A neutral gold self-interstitial in ThAu (space group Cmcm) (24 atoms per supercell) was studied in r2SCAN+SOC, where its density of states within about 0.4 eV of the Fermi level equals 0.845 states/eV per atom. The (10-10) surface of 4H-SiC (space group P63mc) (8.0 Å film, hydrogen-capped) was studied in PBEsol, where its calculated smallest direct gap equals 2.637 eV. When bulk SiC (3C, F-43m) is measured, the smallest direct gap is 6.0 eV (298 K). A (110) slab of disilicon dinitride oxide (Si₂N₂O) (thickness of about 14 Å, with substitution of the outermost N by Sb) was studied in PBEsol+D3, where its calculated band gap equals 0.7 eV. Cd₂ZnSeTe₂ (space group P3m1) was studied in PBEsol, where its calculated band gap equals 0.3 eV.